Formula & Symmetry & Functional & Formation energy from the elements [eV/atom] \\
\hline
Ge$_2$TiV & Cmmm & vdW-DF-C09 & -0.3 \\
ordered In$_{0.75}$Ga$_{0.25}$Sb$_{0.25}$As$_{0.75}$ & Pm & SCAN & -0.2 \\